DFT results

formula, case, functional, transition-state interatomic distance of the Al–H bond broken in the reaction [Å], minimum possible magnitude of the imaginary frequency at the saddle point [cm-1]
bare Al(111) surface, "reaction AlHMe2 → AlMe2* + H* (dissociative adsorption), 1.10 nm² cell", r2SCAN+rVV10, 2.83, 315